Simulation summary

bare InAs(110) surface with no adsorbates, band of the rock of CH3 bonded to Si (mixed with the antisymmetric Si-C stretch of CH3 bonded to Si; the 3rd highest in wavenumber of 3 such; 2 modes per cell) at the reacting site after the step SiMe3(NMe2) → SiMe3* + NMe2*, 1.6 nm² cell by DFT-PBEsol (remark: not checked against measurements; the product may have lower forms) => infrared intensity (per cell, field normal to the surface) 0.1 km/mol